Computed values

We ran rev-vdW-DF2 on an ordered monolayer of the alkyne C10H18 (R-C≡CH → RCC* + ½ H2, R = octyl) on clean Cu(111) (3.64 molecules/nm², 1 per cell) (remark: this kind of calculation missed its lab check) and found that its SAM thickness (uncoated surface's top atom to molecules' top atom, H atoms excluded) is 8.4 Å.